DFT results

transition-state theory with Eckart tunneling on ωB97M-V//ωB97X-D3(BJ) predicts that the gas-phase abstraction Ir(EtCp)(chd) + OH → Ir(cyclo[C(CH2CH2)CHCHCHCH])(chd) + H2O (chd: 1,3-cyclohexadiene) (remark: not checked against measurements) has a decadic logarithm of the fraction of reactive collisions in the infinite-pressure limit at 100 °C of -3.9, a decadic logarithm of the fraction of reactive collisions in the infinite-pressure limit at 200 °C of -4.0, a decadic logarithm of the fraction of reactive collisions in the infinite-pressure limit at 300 °C of -4.0 and a decadic logarithm of the fraction of reactive collisions in the infinite-pressure limit at 400 °C of -4.1.